DFT results

Within HISS, Hf on In's site with added H near the interface of amorphous HfO2 on amorphous In2O3 (3.0 Å into the amorphous In2O3 from interface 1) (remark: one site in one model; includes a wider rearrangement of the stack; the same calculation in HSE06 missed its lab check) is found to have a (+4/+2) charge transition level above the VBM of amorphous In2O3 of 1.61 eV.